Sn_6/Gr, minimum-energy configuration found, non-reacted with the surface
functional: r²SCAN+rVV10
remark: this method missed its lab check
binding energy per atom against isolated adatoms (positive if bound): 2.31 eV
energy to detach one atom as an isolated adatom: 3.23 eV
binding energy per atom against free atoms (positive if bound): 2.77 eV
energy to split into adsorbed clusters of 4 and 2 atoms: 3.87 eV
energy to split into adsorbed clusters of 3 and 3 atoms: 4.40 eV

OH-terminated a-WO$_3$ (4.1 OH/nm²) as a model for tungsten native oxide, reaction C2H5O* + H* → EtOH at a full inhibitor layer of ethanol (bound by EtOH + OH* → C2H5O* + H2O; 3.4 per nm²), 1.46 nm² surface unit cell
functional: transition-state theory on HSE06-D3(BJ)//r²SCAN+rVV10
remark: r2SCAN+rVV10 missed its lab check on layers' densities and losses; may be too low, as electrons probably enter the slab's coarsely sampled conduction band; one patch of a glass that a learned potential made; the loss may only thin the layer
log10 of the net rate per site in s⁻¹, ignoring competing reactions (150 °C): -4.6
log10 of the net rate per site in s⁻¹, ignoring competing reactions (250 °C): -0.2
log10 of the net rate per site in s⁻¹, ignoring competing reactions (350 °C): 2.8
log10 of the net rate per site in s⁻¹, ignoring competing reactions (450 °C): 4.9

a-GaZnO (Ga:Zn = 1:1), Ga atom (bonded to 4 O; 3.16 Å from the defect) at an O vacancy (charge +2; the missing O was bonded to 2 Ga and 1 Zn; nearest metals Ga at 1.9 Å, Ga at 2.0 Å, Zn at 2.2 Å, Zn at 3.1 Å and Ga at 3.2 Å)
functional: HSE06 on r²SCAN geometries
remark: such values missed their lab check; a learned potential made the glass
quadrupole coupling C_Q of ⁷¹Ga: -14.8 MHz

the gas-phase oxidative addition Ru(CH2CHCHCH2)(CO)2 + SiH2Cl2 → Ru(CH2CHCHCH2)(SiH2Cl)Cl(CO)2
functional: PBE0-D3(BJ)//ωB97X-D3(BJ)
remark: the same calculation in ωB97M-V missed its lab check on transition metals' reaction enthalpies
reaction enthalpy at 298 K: -52.9 kJ/mol

Al(N(CH$_3$)$_2$)3Br on Al/Sc-terminated Al$_3$Sc(111)
functional: optB88-vdW//rev-vdW-DF2
remark: the same calculation in rev-vdW-DF2 missed its lab check
formation energy (against Al(s), HBr(g), CH4(g), NH3(g) and H2(g)): 0.63 eV

chlorinated m-HfO$_2$($\bar{1}$11), Cl areal density 9.2 × 10¹⁴ cm⁻², reaction HfH2* + 2 Cl* → Hf vacancy + HfH2Cl2(g) at a top Hf atom (originally bonded to 4 O and 3 Cl), surface unit cell of 1.31 nm²
functional: r²SCAN+rVV10
remark: not checked against measurements; includes the strain of a crowded layer; may include a rearrangement of the surface
desorption energy of the etch product: 3.66 eV

gas-phase silyl-transfer TS leading from the reactants IrH(CO)$_4$ and SiH$_4$ to the products Ir(SiH$_3$)(CO)$_4$ and H$_2$, singlet PES
functional: ωB97X-D3(BJ)
H-H distance (forming bond): 1.28 Å
H-H Mayer bond order (forming bond): 0.20

H$_2$O_ads on iridium (211)
functional: detailed balance with unit sticking on rev-vdW-DF2
remark: this method missed its lab check on binding energies
log10 of the desorption rate constant in s⁻¹ (200 °C): 7.8
log10 of the desorption rate constant in s⁻¹ (300 °C): 9.0
log10 of the desorption rate constant in s⁻¹ (400 °C): 9.7

the reaction Ir(Me-amd)(CO)2* → Ir(CO)2* + Me-amd* on Si-terminated IrSi(011) (axes b < a < c), Me-amd: N,N'-dimethylacetamidinate
functional: rev-vdW-DF2
remark: this method puts whole depositions too far uphill
reaction energy (each species adsorbed separately): -0.89 eV

elementary step cyclo[CH$_2$CH$_2$CH$_2$CHCH]* → cyclo[CH$_2$CH$_2$CHCHCH]* + H* on the Ni/Si-terminated NiSi(111) surface
functional: harmonic transition-state theory on r²SCAN+rVV10//rev-vdW-DF2
remark: the same calculation in rev-vdW-DF2 missed its lab check on barriers
log10 of the forward rate constant in s⁻¹ (200 °C): 1.9
log10 of the forward rate constant in s⁻¹ (300 °C): 3.9
log10 of the forward rate constant in s⁻¹ (400 °C): 5.4
log10 of the backward rate constant in s⁻¹ (300 °C, per site at unit coverages): -3.4
log10 of the reaction probability per collision from the gas (300 °C): 0.0

amorphous InGaZnO4 of low density (5.53 g/cm³), In atom (bonded to 5 O; 3.84 Å from the defect) at interstitial H (charge -1; as a hydroxyl; nearest metals Zn at 2.4 Å, Zn at 2.5 Å, Zn at 2.6 Å, In at 3.3 Å and Ga at 3.4 Å)
functional: HSE06 on r²SCAN geometries
remark: such values missed their lab check, which had only other elements; a learned potential made the glass; it may ionize in a larger cell; metals trap two of the electrons, and in HSE06 such forms are almost never as stable as charge +1; includes a lasting rearrangement of the glass
quadrupole coupling C_Q of ¹¹⁵In: 287 MHz

Rh_5 cluster adsorbed on Cu(100), most stable horizontal arrangement
functional: r²SCAN+rVV10
remark: the program warned about an electronic state
shortest Rh-Rh distance within the cluster: 2.47 Å
shortest distance to a surface Cu atom: 2.49 Å
net Bader charge on the cluster: -0.82 e
net Hirshfeld spin moment on the cluster: 4.3 μB
adhesion energy against the free cluster frozen in this shape (positive if bound): 13.31 eV

a free-standing (011) film of 8 cation layers cut from polar orthorhombic (Pca21) ZrO2, polar axis c, 1×2 cell, with 1 × (OH⁻ added on the positive face and H⁺ added on the negative face) per 76 Å² cell
functional: r²SCAN+rVV10
remark: not checked against measurements
polar displacement in the film's middle as a share of the bulk's (along the bulk's direction): 53 %
polar displacement of the cations relative to the anions in the film's middle (in-plane magnitude): 0.091 Å
polar displacement of the cations relative to the anions in the film's middle (toward the positive face): 0.131 Å

gaseous Rh(EtCp)
functional: r²SCAN-D4//ωB97X-D3(BJ)
remark: the singlet is spin-contaminated, so the true gap may be twice this
energy of the singlet relative to the triplet: 23.7 kJ/mol

single In atom on suspended 1H-MoS$_2$ monolayer with three S-column vacancies surrounding a single ring
functional: HSE06+rVV10 on r²SCAN+rVV10 geometries
remark: not checked against measurements
barrier to pass through the sheet from where it lands: 1.59 eV
barrier to pass through the sheet from its deepest site: 1.84 eV

a-GaZnO (Ga:Zn = 1:2), Zn atom (bonded to 4 O; 2.32 Å from the defect) at interstitial H (charge -1; as H on metal; nearest metals Ga at 1.5 Å, Zn at 2.2 Å, Zn at 2.3 Å, Zn at 2.9 Å and Zn at 3.4 Å)
functional: DFT (r2SCAN)
remark: such values missed their lab check; a learned potential made the glass; usually not the lowest form at this charge; the sign means little, as η is near 1
quadrupole coupling C_Q of ⁶⁷Zn: 21.1 MHz
field-gradient asymmetry η: 0.95

the gas-phase dissociation i-Si4H10 → SiH(SiH3)2 + SiH3
functional: B2GP-PLYP-D3(BJ)//ωB97X-D3(BJ)
remark: not checked against measurements
bond dissociation energy at 0 K: 3.12 eV

amorphous mixed oxide of indium, gallium and zinc in the atomic proportions 1:2:1, O atom (bonded to 1 In, 1 Ga and 1 Zn; 3.99 Å from the defect) at an O vacancy holding two H (charge +2; as one H on metal and a hydroxyl; the missing O was bonded to 1 Ga and 3 Zn; nearest metals Zn at 1.8 Å, Zn at 1.9 Å, Zn at 2.1 Å, Ga at 2.4 Å and In at 3.4 Å)
functional: HSE06 on r²SCAN geometries
remark: such values missed their lab check; a learned potential made the glass
quadrupole coupling C_Q of ¹⁷O: 4.33 MHz

OH-terminated amorphous Al$_2$O$_3$ (7.2 OH nm⁻²), reaction C2H3O2* + H2 → AcOH + H* at a full inhibitor layer of acetic acid (bound by AcOH + OH* → C2H3O2* + H2O; 5.4 per nm²), 1.11 nm² surface unit cell
functional: r²SCAN+rVV10
remark: one patch of a glass that a learned potential made; the reference surface relaxed to a lower form; the slab has a lower form
length of the new H-Al bond in the product: 1.59 Å

phosphorus-doped oxide (PSG) with 1 P per 8 Si (Si$_{32}$P$_4$O$_{74}$ cell), reaction P=O + NH3 → P(NH2)-OH of one molecule with one P=O bond, at one 1.46 Å bond picked as typical, with the attacked P bonded to O at 1.46, O at 1.55, O at 1.57 and O at 1.57 Å, and the double bond's O to 1 P, in the product
functional: r²SCAN+rVV10
remark: the glass is a bond-switching model
distance from the attacked P to the double bond's O: 1.66 Å
distance from the attacked P to the molecule's N: 1.66 Å
distance from the molecule's N to the transferred H: 2.50 Å
distance from the double bond's O to the transferred H: 0.97 Å

first intermediate in the aqueous cleavage of the Si-F bond of SiF3-F by NH3, 3 further explicit waters, etchant at 1 mol/L, associative path; at this point: adduct
functional: ωB97M-V/SMD//B3LYP-D4
Si-F Wiberg bond order (bond to the leaving group): 0.60
intrinsic atomic orbital charge on the central Si: 2.06 e
intrinsic atomic orbital charge on the leaving F: -0.60 e
Si-O Wiberg bond order (new bond): 0.70

α-cristobalite SiO$_2$(101) surface with 4.9 Cl atoms per nm², surface O atom (bonded to 2 Si; 2.9 Å below the surface's top heavy atom; one of 8 alike)
functional: PBEsol ΔSCF on r²SCAN+rVV10 geometries
remark: its lab check passed, but had no case like this
core-level O 1s binding energy (from the vacuum level, calibrated to one measured line): 538.40 eV

the reaction Mo(NH2)Cl3* → Mo(HCl)(NH)Cl2* on Mo/N-terminated β-Mo2N(001)
functional: RPBE//rev-vdW-DF2
remark: this method puts whole depositions too far uphill
reaction energy (each species adsorbed separately): 2.22 eV

gaseous SbBr⁻, doublet, anion of: antimony monobromide
functional: ωB97X-D3(BJ)
Hirshfeld charge on the Sb atom: -0.60 e
Hirshfeld charge on the Br atom: -0.40 e
Hirshfeld spin population on the Sb atom: 0.94
Hirshfeld spin population on the Br atom: 0.06